{"formula": "C6HF5O", "sg": "Cc", "case": "-3% uniaxial strain along [100], other dimensions held", "xc": "DFT (LDA)", "CBM effective mass [m_0]": 0.96}